Simulation summary

Q: What does TASK give for Cr₂TiS₆ (C2/m) (uniaxial strain ε = -1.5% along [010])?
A: The net spin moment is 0.47 Bohr magnetons per atom.

Q: What does PBEsol give for Fe4Pt3Ni (Pmmm)?
A: The net spin moment is 1.61 Bohr magnetons per atom.

Q: What does HSE06 give for PdErAs (F-43m)?
A: The net spin moment is 1.00 Bohr magnetons per atom.

Task: estimate the PBEsol result for CrB₂ (Cmmm) (90-degree spiral spin configuration).
Answer: net spin moment 0.00 Bohr magnetons per atom

Q: What does PBEsol give for Hf5Mn4Ru (P4/mmm)?
A: The net spin moment is 0.25 Bohr magnetons per atom.

Task: estimate the PBEsol result for Zn4MnSe4Te (I-4).
Answer: net spin moment 0.50 Bohr magnetons per atom

Q: What does PBEsol give for CoPu₂ (P-62m) (ε_biax = +3.6% in the (0001) plane, all other strains zero) (remark: doubtful)?
A: The net spin moment is 3.56 Bohr magnetons per atom.

Task: estimate the TASK result for Mn₃TeO₆ (R-3).
Answer: net spin moment 1.50 Bohr magnetons per atom

Q: What does SOGGA11 give for Ruddlesden–Popper Sr3V2O7 (I4/mmm)?
A: The net spin moment is 0.01 Bohr magnetons per atom.

Task: estimate the WC result for FeScC₂ (Amm2).
Answer: net spin moment 0.20 Bohr magnetons per atom

Q: What does PBEsol give for NbFePb₂O₆ (Fm-3m) (uniaxial strain ∥ [110]: +2.4%, transverse dimensions constant) (remark: not the ground state)?
A: The net spin moment is 0.49 Bohr magnetons per atom.

Task: estimate the PBEsol result for Ni₄PtPd₂Fe (P2/m) (remark: doubtful: it relaxed to a cell whose proportions differ from the given one's by over 8%).
Answer: net spin moment 0.82 Bohr magnetons per atom